Relaxed structures from a DFT study of the etch step F2(g) → 2 F (each on 1 Si), with the surface's N-Si and N-Si and N-Si parted (F2 breaking its F-F bond) on bare β-Si3N4(10-10)

They can include metastable forms, forms that only their symmetry keeps from distorting, and reference structures, such as a clean host or a free molecule. Many lattices were held, and may come from another functional. Learned potentials proposed many of the starting structures, and made any amorphous part.

A slab (2 F, 12 H, 48 N and 36 Si atoms), relaxed in r2SCAN+rVV10 with the first 48 atoms held:
98
Lattice="11.5584 0 0 -1.5723 11.451 0 0 0 22.5" pbc="T T F"
H 10.957 0.417 6
H 8.768 2.325 6
H 6.58 4.234 6
H 4.391 6.142 6
H 2.203 8.051 6
H 0.014 9.96 6
H 4.838 0.961 7.159
H 2.649 2.869 7.159
H 0.461 4.778 7.159
H 9.831 6.686 7.159
H 7.642 8.595 7.159
H 5.454 10.504 7.159
Si 10.872 0.317 7.477
Si 8.683 2.225 7.477
Si 6.495 4.134 7.477
Si 4.306 6.042 7.477
Si 2.118 7.951 7.477
Si -0.071 9.859 7.477
N 5.232 0.477 7.955
N 9.247 0.663 7.975
N 3.044 2.386 7.955
N 7.058 2.571 7.975
N 0.855 4.294 7.955
N 4.87 4.48 7.975
N 10.225 6.203 7.955
N 2.681 6.388 7.975
N 8.037 8.111 7.955
N 0.493 8.297 7.975
N 5.848 10.02 7.955
N 9.863 10.205 7.975
N 0.355 1.511 8.179
N 9.725 3.42 8.179
N 7.536 5.328 8.179
N 5.348 7.237 8.179
N 3.159 9.145 8.179
N 0.971 11.054 8.179
Si 1.998 1.187 8.629
Si -0.191 3.095 8.629
Si 9.18 5.003 8.629
Si 6.991 6.912 8.629
Si 4.803 8.82 8.629
Si 2.614 10.729 8.629
Si 6.138 1.516 8.997
Si 3.95 3.425 8.997
Si 1.761 5.333 8.997
Si -0.427 7.242 8.997
Si 8.943 9.15 8.997
Si 6.754 11.059 8.997
N 7.273 0.617 9.94
N 5.092 2.535 9.937
N 2.894 4.434 9.94
N 0.689 6.32 9.942
N 10.054 8.225 9.938
N 7.869 10.139 9.942
N 2.111 1.274 10.353
N -0.101 3.156 10.371
N 9.261 5.067 10.373
N 7.067 6.979 10.373
N 4.871 8.889 10.373
N 2.711 10.827 10.354
Si 1.132 2.318 11.33
Si 10.531 4.296 11.319
Si 8.344 6.232 11.318
Si 6.128 8.133 11.32
Si 3.875 10.003 11.333
Si 3.238 0.374 11.351
Si 7.297 0.616 11.687
Si 5.083 2.514 11.679
Si 2.901 4.449 11.688
Si 0.72 6.418 11.705
Si 10.157 8.333 11.706
Si 7.971 10.174 11.704
N 8.993 0.37 12.105
N 6.796 2.273 12.1
N 4.613 4.176 12.102
N 2.429 6.095 12.105
N 0.263 8.03 12.117
N 9.631 9.939 12.118
Si 10.097 1.574 12.211
Si 7.88 3.493 12.187
Si 5.687 5.405 12.19
Si 3.485 7.342 12.213
N 0.135 1.214 12.292
N 9.499 3.138 12.276
N 7.314 5.057 12.285
N 5.116 6.959 12.279
N 2.911 8.874 12.302
N 4.116 1.381 12.368
N 1.956 3.299 12.384
N -0.22 5.239 12.393
N 9.158 7.174 12.381
N 6.943 9.07 12.392
N 0.722 10.752 12.358
N 4.732 10.959 12.385
Si 1.28 9.203 12.806
Si -0.891 11.098 12.8
F 1.278 9.045 14.381
F -1.043 11.08 14.376

A slab (2 F, 12 H, 48 N and 36 Si atoms), relaxed in r2SCAN+rVV10 with the first 48 atoms held:
98
Lattice="11.5584 0 0 -1.5723 11.451 0 0 0 22.5" pbc="T T F"
H 10.957 0.417 6
H 8.768 2.325 6
H 6.58 4.234 6
H 4.391 6.142 6
H 2.203 8.051 6
H 0.014 9.96 6
H 4.838 0.961 7.159
H 2.649 2.869 7.159
H 0.461 4.778 7.159
H 9.831 6.686 7.159
H 7.642 8.595 7.159
H 5.454 10.504 7.159
Si 10.872 0.317 7.477
Si 8.683 2.225 7.477
Si 6.495 4.134 7.477
Si 4.306 6.042 7.477
Si 2.118 7.951 7.477
Si -0.071 9.859 7.477
N 5.232 0.477 7.955
N 9.247 0.663 7.975
N 3.044 2.386 7.955
N 7.058 2.571 7.975
N 0.855 4.294 7.955
N 4.87 4.48 7.975
N 10.225 6.203 7.955
N 2.681 6.388 7.975
N 8.037 8.111 7.955
N 0.493 8.297 7.975
N 5.848 10.02 7.955
N 9.863 10.205 7.975
N 0.355 1.511 8.179
N 9.725 3.42 8.179
N 7.536 5.328 8.179
N 5.348 7.237 8.179
N 3.159 9.145 8.179
N 0.971 11.054 8.179
Si 1.998 1.187 8.629
Si -0.191 3.095 8.629
Si 9.18 5.003 8.629
Si 6.991 6.912 8.629
Si 4.803 8.82 8.629
Si 2.614 10.729 8.629
Si 6.138 1.516 8.997
Si 3.95 3.425 8.997
Si 1.761 5.333 8.997
Si -0.427 7.242 8.997
Si 8.943 9.15 8.997
Si 6.754 11.059 8.997
N 7.265 0.606 9.938
N 5.08 2.525 9.94
N 2.898 4.434 9.94
N 0.695 6.331 9.939
N 10.062 8.232 9.941
N 7.87 10.14 9.942
N -0.076 3.199 10.346
N 2.719 10.825 10.344
N 2.08 1.252 10.381
N 9.239 5.034 10.378
N 7.087 6.995 10.37
N 4.858 8.874 10.379
Si 3.301 0.412 11.334
Si 1.081 2.353 11.338
Si 10.497 4.232 11.327
Si 8.331 6.205 11.323
Si 6.134 8.125 11.325
Si 3.878 10.002 11.327
Si 7.343 0.643 11.689
Si 5.11 2.505 11.689
Si 2.879 4.438 11.691
Si 0.725 6.413 11.69
Si 10.145 8.265 11.705
Si 7.9 10.208 11.71
N 8.996 0.381 12.129
N 6.817 2.288 12.087
N 4.588 4.151 12.119
N 2.425 6.1 12.095
N 0.26 8.021 12.124
N 9.601 9.899 12.11
Si 7.918 3.497 12.174
Si 5.666 5.377 12.216
Si 3.488 7.344 12.183
Si -0.875 11.132 12.207
N 0.089 1.216 12.279
N 9.514 3.117 12.305
N 7.293 5.047 12.275
N 5.111 6.94 12.267
N 2.909 8.88 12.309
N 0.733 10.745 12.288
N 4.202 1.327 12.381
N 1.876 3.35 12.383
N -0.244 5.24 12.378
N 9.21 7.085 12.385
N 6.902 9.089 12.39
N 4.714 10.997 12.376
Si 10.035 1.539 12.79
Si 1.274 9.192 12.794
F 9.994 1.494 14.37
F 1.238 9.135 14.374
